We ran DFT (r2SCAN) on Ba₂HgTeO₆ (C2/m, monoclinic) (element: O) and found that its mean screening shift of O 1s is 1.27 eV.